First-principles data

At the hybrid DFT (HSE06) level, interstitial H (charge 0; as H on metal; nearest metals Zn at 1.7 Å, Zn at 1.8 Å, Ga at 2.6 Å, Ga at 3.3 Å and Zn at 3.3 Å) in a-InGaZnO4 (low density, 5.53 g/cc) (remark: not checked against measurements; a learned potential made the glass) shows an energy of this form relative to the mean of the charge states either side, positive when it is never stable, counting only the hydride at -1 of 2.25 eV.
At the hybrid DFT (HSE06) level, an O vacancy with one H 2.5 Å away (charge 0; as H on metal; the missing O was bonded to 1 In, 1 Ga and 2 Zn; the metals nearest to the vacant site are Ga at 1.8 Å, Zn at 2.1 Å, In at 2.4 Å, Zn at 2.5 Å and Ga at 3.3 Å) in amorphous mixed oxide of indium, gallium and zinc in the atomic proportions 1:1:4 (remark: not checked against measurements; a learned potential made the glass; a separate and much higher structure than the next lower charge's) shows a relative energy E_rel (zero at the mean of the two neighboring charge states, positive for a never-stable form) of 1.00 eV.